* dissociative electron attachment to gas-phase AlBrI$_{2}$ yielding AlBrI⁻ + I: B2GP-PLYP-D3(BJ)//ωB97X-D3(BJ) (remark: not checked against measurements) thermodynamic threshold energy at 0 K 0.87 eV
* amorphous TiO$_{2}$ film surface with an areal OH density of 4.1/nm², reaction [C6H6N]* + Ti(NMe2)4 → NMe2* + [C6H6N]Ti(NMe2)3 (Ti(NMe2)4 = tetrakis(dimethylamido)titanium) at a full inhibitor layer of aniline (bound by aniline + OH* → C6H6N* + H2O; 2.7 per nm²), less one molecule per cell,, 1.46 nm² periodic slab, gas held at 10 Pa: transition-state theory on r2SCAN+rVV10 (remark: not checked against measurements; no saddle was found; one patch of a glass that a learned potential made; the products lie above the transition state; with estimated vibrations) log10 of the site-normalized net reaction rate in s⁻¹ at 150 °C, with competing channels neglected 2.2, log10 of the site-normalized net reaction rate in s⁻¹ at 250 °C, with competing channels neglected 3.2, log10 of the site-normalized net reaction rate in s⁻¹ at 350 °C, with competing channels neglected 3.1
* gas-phase reaction Si(OH)(OtBu)3 → Si(OH)2(OtBu)2 + Me2C=CH2: transition-state theory on r2SCAN-D4//PBE0-D3(BJ) (remark: not checked against measurements) log10 of the HPL rate constant k∞ in s⁻¹ at 200 °C -9.4, log10 of the HPL rate constant k∞ in s⁻¹ at 300 °C -5.3, log10 of the HPL rate constant k∞ in s⁻¹ at 400 °C -2.5
* gas-phase dissociative electron attachment e⁻ + SiH(OMe)3 → SiH(OMe)2⁻ + OCH3: ωB97M-V//ωB97X-D3(BJ) (remark: not checked against measurements) thermodynamic threshold energy at 0 K 3.84 eV